Calculated properties

crystal	system	theory	remark	result
bare wurtzite ZnO(10-10)	ordered monolayer of the phosphonic acid C6H7O3P (R-PO(OH)2 → RPO3H* + H*, R = phenyl, H* on a surface anion), 3.98 molecules per nm², 2 per cell	r2SCAN+rVV10 on rev-vdW-DF2 geometries	not checked against measurements; protons moved, so the layer isn't quite the equation's product	reaction energy per molecule (from the uncoated surface and the gas, negative if favourable) -3.51 eV
adsorbate-free TiN(100)	ordered monolayer of the phosphonic acid C18H39O3P (R-PO(OH)2 → RPO3H* + ½ H2, R = octadecyl), packing density 3.74 molecules/nm², 1 per supercell	BEEF-vdW on rev-vdW-DF2 geometries	not checked against measurements	reaction energy per molecule (from the uncoated surface and the gas, negative if favourable) -3.83 eV; work function of the uncoated surface 3.15 eV